Within r2SCAN+rVV10, a top Al atom (originally bonded to 3 N and 3 F) carrying 1 HCOO (the surface has 1 F fewer) on 3/4-ML F-covered AlN(0001) (ML = one F per top Al) (1.33 nm² supercell) (remark: the polar slab has an unscreened field) is found to have a Bader charge of the Al atom of 2.53 e, a total Bader charge of the ligands of -0.86 e, an outward displacement of the Al atom of -0.15 Å, a length of the Al atom's shortest bond to the surface of 1.89 Å and a number of the Al atom's remaining bonds to the surface of 3.